Computed values

Q: What does DFT-PBEsol give for a (010) slab of PtGe2 (platinum digermanide) (Pnnm) (12.4 Å thick film)?
A: The surface formation energy is 1.28 J/m^2.

Q: What does DFT-PBEsol give for the (010) surface of MnP-type PdGe (Pnma) (3.6 Å film) (remark: doubtful: it includes the strain energy of another functional's geometry)?
A: The surface formation energy is 1.16 J/m^2.

Q: What does SevenNet-0 (machine-learned potential) give for LaCu2Ge2 (100) (I4/mmm) (8.4 Å thick film)?
A: The surface formation energy is 0.95 J/m^2.

Q: What does PET-OMat-S (machine-learned potential) give for TiMoAl6 (010) (C2/m) (9.5 Å thick film)?
A: The surface formation energy is 1.73 J/m^2.

Task: estimate the DFT-PBE result for the (110) surface of TaCoSb (F-43m) (8.4 Å film).
Answer: surface formation energy 0.99 J/m^2

Q: What does PET-MAD-S 1.6 (machine-learned potential) give for MnP-type platinum monogermanide (001) (15.2 Å thick film)?
A: The surface formation energy is 1.15 J/m^2.

Task: estimate the PET-OMat-S (machine-learned potential) result for the (110) surface of zinc-blende CdS (F-43m) (4.2 Å film).
Answer: surface formation energy 0.29 J/m^2

Task: estimate the DFT-PBEsol result for the (100) surface of HfO2 (P42/nmc) (3.6 Å film).
Answer: surface formation energy 1.05 J/m^2

Task: estimate the DFT-PBE result for the (10-10) surface of Fe2P-type Pt2Ge (P-62m) (11.8 Å film) (remark: doubtful: it includes the strain energy of another functional's geometry).
Answer: surface formation energy 1.28 J/m^2

Task: estimate the DFT-PBEsol result for orthorhombic lead fluoride (001) (15.3 Å thick film).
Answer: surface formation energy 0.20 J/m^2

Task: estimate the SevenNet-0 (machine-learned potential) result for FeTi2S4 (001) (C2/m) (15.2 Å thick film).
Answer: surface formation energy 1.31 J/m^2

Task: estimate the DFT-PBEsol result for RhAl3 (110) (P4/mmm) (4.0 Å thick film).
Answer: surface formation energy 1.65 J/m^2

Task: estimate the DFT-PBE result for IrCoGeSi (001) (P21) (9.6 Å thick film).
Answer: surface formation energy 1.35 J/m^2

Q: What does DFT-PBE give for the (11-20) surface of Ca2NI (R-3m) (5.6 Å film) (remark: doubtful: it includes the strain energy of another functional's geometry)?
A: The surface formation energy is 0.61 J/m^2.

Task: estimate the DFT-PBE result for the (110) surface of MnCoPdNi (Pmm2) (8.6 Å film).
Answer: surface formation energy 1.60 J/m^2

Task: estimate the optB88-vdW result for the (11-20) surface of ScInN2 (P3m1) (3.5 Å film) (remark: doubtful: it includes the strain energy of another functional's geometry).
Answer: surface formation energy 1.55 J/m^2

Task: estimate the bond-order (force field) result for the (11-20) surface of Cd4ZnTe5 (R3m) (9.1 Å film).
Answer: surface formation energy 0.58 J/m^2

Q: What does MACE-MPA-0 (machine-learned potential) give for the (100) surface of Si5CGe4 (Imm2) (7.5 Å film)?
A: The surface formation energy is 0.81 J/m^2.

Task: estimate the PET-OMat-S (machine-learned potential) result for MnFeSe2 (11-20) (P-3m1) (5.7 Å thick film).
Answer: surface formation energy 0.54 J/m^2

In experiments on Au (Fm-3m), the mean surface energy is 1.4 J/m² (solid-vapor).
Task: estimate the EAM (force field) result for the (0001) surface of 4H-Au (P63/mmc) (4.8 Å film).
Answer: surface formation energy 0.75 J/m^2

Q: What does MACE-MPA-0 (machine-learned potential) give for ordered Ga0.5Al0.5As0.5Sb0.5 (11-20) (P3m1) (8.4 Å thick film)?
A: The surface formation energy is 0.42 J/m^2.

Task: estimate the vdW-DF-cx result for C54 titanium disilicide (001) (Fddd) (12.7 Å thick film) (remark: doubtful: it includes the strain energy of another functional's geometry).
Answer: surface formation energy 2.27 J/m^2

Q: What does AM05 give for ordered Cd0.2Hg0.8Se (100) (I-4m2) (8.9 Å thick film) (remark: doubtful: it includes the strain energy of another functional's geometry)?
A: The surface formation energy is 0.22 J/m^2.

Q: What does DFT (r2SCAN) give for AlSnN2Br (100) (I-4m2) (7.4 Å thick film) (remark: doubtful: it includes the strain energy of another functional's geometry)?
A: The surface formation energy is 0.74 J/m^2.

Task: estimate the SevenNet-0 (machine-learned potential) result for ordered Mg0.5Zn0.5F2 (100) (Cmmm) (10.1 Å thick film).
Answer: surface formation energy 0.47 J/m^2

Q: What does DFT (r2SCAN) give for marcasite iron ditelluride (010) (18.8 Å thick film) (remark: doubtful: it includes the strain energy of another functional's geometry)?
A: The surface formation energy is 0.96 J/m^2.

Q: What does CHGNet 0.3.0 (machine-learned potential) give for Si3C (11-20) (P3m1) (6.8 Å thick film)?
A: The surface formation energy is 0.73 J/m^2.

Task: estimate the SevenNet-0 (machine-learned potential) result for ilmenite-type cobalt titanate (0001) (14.0 Å thick film).
Answer: surface formation energy 0.61 J/m^2

Q: What does WC give for ordered Hf0.5Zr0.5Si (010) (P21/m) (5.7 Å thick film) (remark: doubtful: it includes the strain energy of another functional's geometry)?
A: The surface formation energy is 2.08 J/m^2.

Q: What does DFT (LDA) give for rutile vanadium dioxide (001) (5.4 Å thick film)?
A: The surface formation energy is 1.53 J/m^2.

Experiment gives ZrO2 (monoclinic, P21/c) a mean surface energy of 3.4 J/m² (surface enthalpy, anhydrous surface, averaged over facets, calorimetry on nanoparticles).
Task: estimate the WC result for the (100) surface of ZrO2 (Pca21) (10.4 Å film) (remark: doubtful: it includes the strain energy of another functional's geometry).
Answer: surface formation energy 1.40 J/m^2

Q: What does PBE+D3 give for Mg2ZnS3 (11-20) (P-3m1) (9.1 Å thick film) (remark: doubtful: it includes the strain energy of another functional's geometry)?
A: The surface formation energy is 1.11 J/m^2.